Calculated properties

compound	symmetry	system	method	result
ordered Ta₀.₅Nb₀.₅Co₂	P-3m1, No. 164	P-3m1 configuration, 62% heteroatomic pairs	MACE-MPA-0 (machine-learned potential)	shear modulus (VRH average) 67.54 GPa; Young's modulus (Voigt–Reuss–Hill average) 183.5 GPa; highest Γ-point phonon frequency of the simulation cell 307.9 cm-1; total-energy difference E − E(ordered P63mc) 2.014 meV atom⁻¹; ν_H 0.358; v_L (polycrystal) 5.274 km s⁻¹
C₂TaTi₃Zn₂	P3m1, No. 156	-	PET-MAD-S 1.6 (machine-learned potential)	shear modulus (VRH average) 81.46 GPa; Young's modulus (Voigt–Reuss–Hill average) 205.5 GPa; c11 277.5 GPa; c12 81.06 GPa; c13 89.18 GPa; c33 223.5 GPa
Co₂Fe₃MnPd₄	Pmm2, No. 25	-	PET-OMat-S (machine-learned potential)	shear modulus (VRH average) 102.6 GPa; Young's modulus (Voigt–Reuss–Hill average) 252.2 GPa; ν_H 0.229; v_L (polycrystal) 5.389 km s⁻¹; polycrystalline transverse sound velocity 3.194 km s⁻¹; θ_D from elastic constants 452.1 K
MgCdZn2O4	I-42m	-	MACE-MPA-0 (machine-learned potential)	shear modulus (VRH average) 33.45 GPa; Young's modulus (Voigt–Reuss–Hill average) 90.97 GPa; c11 133.9 GPa; c12 98.83 GPa; c13 95.97 GPa; c33 124.8 GPa
Ti3MoSi2	Fmm2	-	PET-MAD-S 1.6 (machine-learned potential)	shear modulus (VRH average) 96.42 GPa; Young's modulus (Voigt–Reuss–Hill average) 236.9 GPa; ν_H 0.228; v_L (polycrystal) 7.099 km s⁻¹; polycrystalline transverse sound velocity 4.212 km s⁻¹; θ_D from elastic constants 562.4 K
C₆H₅FN₂	P-1, No. 2	-	r2SCAN+D3(BJ)	shear modulus (VRH average) 5.41 GPa; Young's modulus (Voigt–Reuss–Hill average) 14.16 GPa; ν_H 0.310
C₄MoSi₂Ti	P3m1, No. 156	-	MACE-MPA-0 (machine-learned potential)	shear modulus (VRH average) 78.25 GPa; Young's modulus (Voigt–Reuss–Hill average) 204.2 GPa; c11 319.0 GPa; c12 112.9 GPa; c13 127.6 GPa; c33 215.4 GPa
Au₄In	I4/m, No. 87	-	PET-OMAD-S (machine-learned potential)	shear modulus (VRH average) 17.87 GPa; Young's modulus (Voigt–Reuss–Hill average) 51.31 GPa; c11 155.2 GPa; c12 119.2 GPa; c13 122.6 GPa; c33 152.7 GPa
HgPb₃S₄	P4/mmm, No. 123	-	PET-OMAD-S (machine-learned potential)	shear modulus (VRH average) 23.37 GPa; Young's modulus (Voigt–Reuss–Hill average) 61.40 GPa; c11 82.50 GPa; c12 52.12 GPa; c13 25.94 GPa; c33 121.7 GPa
Ga₂InP₄Ti	P-42m, No. 111	-	PET-OMat-S (machine-learned potential)	shear modulus (VRH average) 25.64 GPa; Young's modulus (Voigt–Reuss–Hill average) 68.13 GPa; c11 86.08 GPa; c12 50.55 GPa; c13 56.62 GPa; c33 99.74 GPa
Al₂Ir₃Nb	P4/mmm, No. 123	-	PET-MAD-S 1.6 (machine-learned potential)	shear modulus (VRH average) 123.4 GPa; Young's modulus (Voigt–Reuss–Hill average) 312.2 GPa; c11 402.0 GPa; c12 120.8 GPa; c13 149.8 GPa; c33 350.6 GPa
PbPt₆Ta	P4/mmm, No. 123	-	PET-MAD-S 1.6 (machine-learned potential)	shear modulus (VRH average) 62.22 GPa; Young's modulus (Voigt–Reuss–Hill average) 167.1 GPa; c11 274.0 GPa; c12 139.6 GPa; c13 130.6 GPa; c33 246.1 GPa
ordered Ga₀.₂Al₀.₈As	I-4m2, No. 119	-	GFN1-xTB (tight binding)	shear modulus (VRH average) 28.20 GPa; Young's modulus (Voigt–Reuss–Hill average) 73.85 GPa; ν_H 0.309; theoretical Vickers hardness (H_v, empirical model) 4.259 GPa; v_L (polycrystal) 4.966 km s⁻¹; polycrystalline transverse sound velocity 2.609 km s⁻¹
lead(II) oxide	Fm-3m, No. 225	in the unit cell of BaO	PBEsol	shear modulus (VRH average) 21.33 GPa; Young's modulus (Voigt–Reuss–Hill average) 53.64 GPa; c11 50.75 GPa; c12 29.90 GPa; c44 34.32 GPa; ν_H 0.257
Si₂Sn₃Y₂	C2/m, No. 12	-	PET-OMat-S (machine-learned potential)	shear modulus (VRH average) 18.30 GPa; Young's modulus (Voigt–Reuss–Hill average) 49.64 GPa; ν_H 0.356; v_L (polycrystal) 3.713 km s⁻¹; polycrystalline transverse sound velocity 1.756 km s⁻¹; θ_D from elastic constants 205.2 K
In₃S₆Sc	R-3, No. 148	-	PET-MAD-S 1.6 (machine-learned potential)	shear modulus (VRH average) 28.72 GPa; Young's modulus (Voigt–Reuss–Hill average) 77.08 GPa; highest Γ-point phonon frequency of the simulation cell 356.3 cm-1; total-energy difference E − E(ordered R3) -13.69 meV atom⁻¹; ν_H 0.342; v_L (polycrystal) 5.218 km s⁻¹